Simulation summary

| compound | symmetry | system | functional | remark | result |
|---|---|---|---|---|---|
| As₂Se₃ | P3̄m1, trigonal | two-dimensional structure, layer count 2 | PBEsol+D3(BJ) | - | EA 4.47 eV |
| Sc2CS | R-3m | neutral S vacancy, 28-atom cell | r2SCAN | - | DOS within ~0.4 eV of E_F 0.199 states/eV per atom |
| InRh₂Zr₂ | P4/mbm, tetragonal | - | HSE06 | doubtful: it includes the strain energy of another functional's geometry | E_f -0.90 eV/atom |
| AlAg(001) surface | P2₁/m, monoclinic | film thickness 13.3 Å | r2SCAN | - | workfunction 4.47 eV |
| VTi₂WC₄ | R3̄m, rhombohedral | Fe substituting for W, on 1 of 4 sublattice sites | r2SCAN | - | ΔE_sub 1.69 eV |
| Ti2CuAl | P3m1 | neutral Ti vacancy (site 2 of 4), 32-atom cell | PBEsol | - | DOS within ~0.4 eV of E_F 0.984 states/eV per atom |
| ZnAgYLa | P4mm, tetragonal | - | PBEsol | - | second-order elastic constant C13 54.57 GPa; second-order elastic constant C33 77.96 GPa; second-order elastic constant C44 32.82 GPa; Voigt-Reuss-Hill Poisson ratio ν_VRH 0.329; longitudinal sound speed in the polycrystalline material 3.689 km s⁻¹; transverse acoustic velocity v_T in polycrystalline form 1.861 km s⁻¹ |
| BeZnSe2 | P-4m2 | neutral Be-on-Zn antisite, 32-atom cell | BLYP | - | calculated largest E_g near the Fermi energy 2.548 eV; calculated HOMO-LUMO gap 2.548 eV |
| Hf5AgSn3 | P63/mcm | Y substituting for Hf (7-fold site), 1 in 20 | r2SCAN | - | lattice parameter a 8.658 Å; lattice constant c 5.886 Å; mean dopant–neighbour distance over the 7 closest atoms 3.022 Å; ΔV/V (per-atom volumes) 1.164 % |
| Al6P5Sb | C2 | neutral P-on-Al antisite (site 2 of 3), 36-atom cell, from the pure elements | SevenNet-0+D3(BJ) (machine-learned potential) | - | E_f 1.43 eV |
| GaAgPdPt | P4mm, tetragonal | Pb substituting for Ga, on 1 of 8 sublattice sites | r2SCAN+SOC | - | DOS within ~0.4 eV of E_F 0.275 states/eV per atom |
| V3W3N4 | P4mm | neutral V vacancy (site 2 of 3), 40-atom cell, from the pure elements | HSE06 | doubtful: it includes the strain energy of another functional's geometry | E_f 2.39 eV |
| Ba2NiN2 | I4/mmm | (001) surface, 18.9 Å film | r2SCAN | - | surface formation energy 0.56 J/m² |
| Ca2Pd | P-62m | (10-10) surface, 20.5 Å film | r2SCAN+SOC | doubtful: it includes the strain energy of another functional's geometry | surface formation energy 0.51 J/m² |
| Sc₃SeS₂(001) surface | Immm, orthorhombic | film thickness 11.1 Å | r2SCAN | - | calculated band gap E_g 0.00 eV |
| Hf5TaRu6 | Immm | neutral Hf-on-Ru antisite (next to 6 Hf, 6 Ru and 2 Ta), 24-atom cell, from the pure elements | SCAN+rVV10 | doubtful: it includes the strain energy of another functional's geometry | E_f 2.31 eV |